DFT results

We ran BEEF-vdW on TiCoGe (titanium cobalt germanide) (#189) ((0001)-plane biaxial strain: +3.6%, cell clamped out of plane) (remark: doubtful: the average over energy may be far from the value at the Fermi level itself, and can even change the other way) and found that its D(E) averaged from about 0.2 eV below to about 0.2 eV above E_F is 0.847 states/eV per atom. We ran PBEsol+D3 on BaSnF6 (barium tin fluoride) (#225) (+0.8% (001) biaxial strain) (remark: without LO-TO splitting) and found that its highest optical phonon frequency at Γ is 568 cm-1. When Co2AlSi2 (cobalt aluminum silicide) (#164) (-0.75% (10-10) biaxial strain) is calculated with PET-OMat-S (machine-learned potential) (remark: without LO-TO splitting), the highest optical phonon frequency at Γ is 436 cm-1. When intermetallic Nb3Pd2 (#139) (-3% (001) biaxial strain) is calculated with PET-OMat-S (machine-learned potential), the energy relative to the unstrained structure is 34.08 meV per atom and the mean biaxial stress (tension positive) is -10.77 GPa.